AlPdSi2Sr [#119]
functional: DFT (r2SCAN)
volume: 18.6 Å³/atom

BaCaO8Ru2 [#148]
functional: DFT (r2SCAN)
volume: 15.4 Å³/atom

GaGeY [#109]
functional: DFT (r2SCAN)
volume: 20.6 Å³/atom

F2Li3O4V2 [#11]
functional: r²SCAN+U
volume: 10.3 Å³/atom